First-principles data

Task: estimate the DFT-r2SCAN result for Sn<sub>4</sub>Pd<sub>2</sub>Ni (space group No. 166).
Answer: calculated density 8.76 g/cm^3, formation energy with respect to competing phases 34 meV/atom, cohesive energy of the solid 4.01 eV atom⁻¹ and Fermi-level density of states 0.34 per eV per atom

Q: What does G0W0@r2SCAN give for Au<sub>3</sub>Ac (space group No. 194)?
A: The G0W0 quasiparticle lifetime of electrons 2 eV above the Fermi level is 8.6 fs, the G0W0 electron inelastic scattering length at 2 eV is 4.5 nm, the G0W0 electron inelastic scattering length at 5 eV is 1.2 nm, the G0W0 hole lifetime at 2 eV is 9.6 fs and the hot-hole inelastic mean free path λ<sub>h</sub> at 2 eV from one-shot GW is 4.8 nm.

Q: What does DFT-r2SCAN give for HfSb (space group No. 63)?
A: The calculated density is 10.87 g/cm^3, the formation energy with respect to competing phases is -95 meV/atom, the cohesive energy of the solid is 5.08 eV atom⁻¹ and the Fermi-level density of states is 0.57 per eV per atom.

Q: What does Boltzmann equation in r2SCAN give for Mg4TeSe3 (space group R3m)?
A: The r2SCAN BTE coherent share of κ<sub>lat</sub> at 300 K is 1.00 %, the ratio of largest to smallest principal lattice thermal conductivity at 300 K from the phonon Boltzmann equation at the r²SCAN level is 1.60, the minimum over directions of the lattice thermal conductivity κ<sub>l</sub> at 300 K from r2SCAN Boltzmann transport is 9.12 W/m-K, the mean phonon Γ/ω at 300 K (r2SCAN BTE) is 0.80 % and the directionally averaged lattice contribution to the thermal conductivity at 300 K (DFT, r2SCAN) is 12.8 W/m-K.

Task: estimate the DFT-r2SCAN result for Sr4Hg3Tl (space group I4/mmm).
Answer: magnetization M 0.00 μ_B/atom

Task: estimate the r2SCAN+U result for Sc<sub>2</sub>MnO<sub>4</sub> (space group No. 227).
Answer: formation enthalpy -3.38 eV atom⁻¹

Q: What does ensemble Monte Carlo (on r2SCAN's valleys corrected by HSE06) give for Ag<sub>3</sub>SbS<sub>4</sub> (space group No. 31)?
A: The relative decrease in electron velocity between the peak-velocity field and twice that field is 20 %, the electron v<sub>d</sub>,max is 1.40 10⁷ cm/s, the electric field to reach 90% of the maximum electron drift velocity is 21 kV/cm, the electron mobility parallel to the electric field (Monte Carlo) is 860 cm²/(V s), the threshold field E<sub>th</sub> for peak electron velocity is 32 kV/cm and the average electron energy at 20 kV/cm is 0.106 eV.

Q: What does r2SCAN+U give for the (105) CdAg<sub>2</sub>O<sub>4</sub> surface (space group No. 141) (remark: may be polar)?
A: The γ<sub>surf</sub> is 0.72 J/m².

Task: estimate the PBEsol, with the gap widened to HSE06's result for Zn<sub>2</sub>SrO<sub>3</sub> (space group No. 31) (carriers: electrons).
Answer: high-frequency dielectric constant with the band gap corrected to the HSE06 value 3.7 and static dielectric constant with the band gap corrected to the HSE06 value 11.8

Task: estimate the Meep, on r2SCAN result for Zn<sub>4</sub>Ni<sub>15</sub>Sb (space group No. 123).
Answer: wire-grid polarizer extinction ratio at 193 nm 16.3 dB and wire-grid transmittance T at λ = 193 nm 27 %

Task: estimate the r2SCAN+rVV10 result for orthorhombic germanium selenide.
Answer: magnetization M 0.00 μ_B/atom

Task: estimate the DFT-r2SCAN result for Ti3Fe (space group Immm).
Answer: bulk modulus K 120 GPa

Task: estimate the PBE0, of the electrons alone, at long wavelengths result for Cs6PbF8 (space group R-3).
Answer: birefringence magnitude 0.003 and refr. index 1.524

Task: estimate the r2SCAN+rVV10 result for Sc<sub>2</sub>TeS<sub>2</sub> (space group No. 71).
Answer: phonon thermal conductivity κ<sub>ph</sub> in the direction where it is highest, from the Boltzmann equation with r2SCAN at 300 K 8.01 W/m-K

Task: estimate the Boltzmann equation in r2SCAN, with Cd's mass set to 24.3 result for chalcopyrite cadmium silicon arsenide (temperature: 300, mass of: Cd, mass: 24.3).
Answer: average lattice thermal conductivity at 300 K (BTE, r2SCAN) with the atomic mass of one element changed 16.64 W/m-K, largest principal value of the r2SCAN BTE lattice thermal conductivity tensor at 300 K with the mass of one element artificially altered 17.36 W/m-K, minimum over directions of the lattice thermal conductivity κ<sub>l</sub> at 300 K from r2SCAN Boltzmann transport with mass substitution on one element 15.19 W/m-K, κ<sub>L</sub>,max/κ<sub>L</sub>,min at 300 K (r²SCAN, BTE, mass of one element modified) 1.14, isotopically pure average lattice thermal conductivity at 300 K (r2SCAN, BTE, one element's mass changed) 16.73 W/m-K and mean relative phonon linewidth at 300 K (BTE, r2SCAN, one element's mass changed) 0.66 %

Task: estimate the DFT-r2SCAN result for the (001) Nb<sub>25</sub>Ba<sub>4</sub>O<sub>40</sub> surface (space group No. 10).
Answer: electron work function 4.37 eV

Q: What does Boltzmann equation in the hybrid HSE06, with Mg's mass set to 112 give for SnMgLi<sub>2</sub>S<sub>4</sub> (space group No. 82) (temperature: 300, mass of: Mg, mass: 112.0)?
A: The average lattice thermal conductivity at 300 K from the Boltzmann transport equation (HSE06, mass of one element changed) is 7.45 W/m-K, the largest principal value of the HSE06 BTE lattice thermal conductivity tensor at 300 K after mass substitution on one element is 9.31 W/m-K, the smallest principal value of the HSE06 BTE lattice thermal conductivity tensor at 300 K with the mass of one element artificially altered is 6.53 W/m-K, the ratio of maximum to minimum directional lattice thermal conductivity at 300 K from the Boltzmann transport equation with HSE06 and a modified atomic mass for one element is 1.43, the mean lattice thermal conductivity κ<sub>l</sub> at 300 K from HSE06 Boltzmann transport, with all elements monoisotopic and one assigned a different mass is 7.91 W/m-K and the mean frequency-normalised phonon broadening at 300 K from HSE06 Boltzmann transport with one element's atomic mass artificially changed is 1.41 %.

Task: estimate the DFT-r2SCAN result for IrNb<sub>3</sub> (space group No. 223).
Answer: ρ(300 K) 30.1 μΩ cm

Q: What does DFT-r2SCAN give for the (10-13) ordered Mg<sub>1.5</sub>Zn<sub>0.5</sub>Au surface (space group No. 164)?
A: The γ<sub>surf</sub> is 0.91 J/m².

Task: estimate the r2SCAN with the gap of HSE06, with independent particles result for α-strontium metasilicate.
Answer: film k at 193 nm 0.00 and optical constant n of the film at a wavelength of 193 nm 1.79

Task: estimate the r2SCAN+rVV10 result for CePO4 (space group P6222) (remark: the magnetic order is undecided).
Answer: magnetization M 0.06 μ_B/atom

Task: estimate the DFT-r2SCAN result for GaAg<sub>5</sub> (space group No. 12).
Answer: magnetization M 0.00 μ_B/atom

Task: estimate the DFT-r2SCAN result for orthorhombic NiNdO<sub>3</sub> (remark: 4f moments left out).
Answer: magnetization M 0.20 μ_B/atom

Task: estimate the phonons at Γ and the response to a field (r2SCAN+rVV10) result for chalcopyrite magnesium germanium arsenide (temperature: 900, carriers: electrons, doping: 19).
Answer: relative permittivity ε<sub>r</sub> (static, AMSET input) 12.0 and effective polar-mode energy E<sub>po</sub> 37 meV